At the SOGGA level, cyclodecasulfur (S) in #15 shows a directionally averaged hole effective mass (harmonic mean) of 1.851 m0.

In the lab, unstrained SiC (4H, P63mc) shows a hole mass of 1 m_e (density-of-states). At the revTPSS level, trigonal SiC in #156 ((112̄0) in-plane biaxial strain of -2%) shows a directionally averaged hole effective mass (harmonic mean) of 0.566 m0.

At the r2SCAN+D3(BJ) level, trigonal Mg₂Al₂Se₅ in #164 (under 2 GPa pressure) shows a directionally averaged hole effective mass (harmonic mean) of 0.680 m0.

At the TASK level, orthorhombic KAgO₂ in #47 shows a directionally averaged hole effective mass (harmonic mean) of 1.833 m0.